compound  symmetry  case  method  remark  surface energy σ [J m⁻²]
Sr2TcO4 (0 0 1)  I4/mmm, no. 139  12.8 Å film  SevenNet-l3i5 (machine-learned potential)  -  0.6
NiAs-type IrSb (11-20)  -  12.0 Å film  HSE06  doubtful: it includes the strain energy of another functional's geometry  1.2
Ru2Co3Ni (11-20)  P3m1, no. 156  6.5 Å film  PET-OMat-S (machine-learned potential)  -  2.6
Ta2Pt (0 0 1)  I4/mmm, no. 139  12.7 Å film  PBEsol  -  3.5
CuIn  I4/m  (100) surface, 14.1 Å film  SevenNet-0 (machine-learned potential)  -  0.7
CuBi3O6 (1 1 0)  P2/m, no. 10  6.3 Å film  vdW-DF2  doubtful: it includes the strain energy of another functional's geometry  0.7
Cs2TeO2F4 (0 1 0)  C2/m, no. 12  9.4 Å film  r2SCAN+D4  doubtful: it includes the strain energy of another functional's geometry  0.3
UFe2Si2 (1 0 0)  I4/mmm, no. 139  7.8 Å film  SevenNet-0 (machine-learned potential)  -  1.9
Sc5BiSe4 (0 0 1)  Immm, no. 71  9.7 Å film  HSEsol  doubtful: it includes the strain energy of another functional's geometry  0.9
ordered In0.4Al0.6N (1 0 0)  C2, no. 5  14.6 Å film  HSE06  -  2.8
TiNbMo2N4 (11-20)  P-6m2, no. 187  4.3 Å film  r2SCAN  -  2.7
AuAg2In  P-3m1  (11-20) surface, 9.1 Å film  HSE06  doubtful: it includes the strain energy of another functional's geometry  0.6